First-principles data

Formula  Symmetry  Theory  Real dielectric function ε_1(633 nm)  Imaginary part of the dielectric function at 633 nm
CoGa8Mg2  P4/mmm  r2SCAN  -25  43
AgAu3Ba4  Pmm2  r2SCAN  -3.9  6.8
CuHfRhZr  F-43m  r2SCAN  -4.0  11
Ti3MoC4  I4/mmm  r2SCAN  8.6  12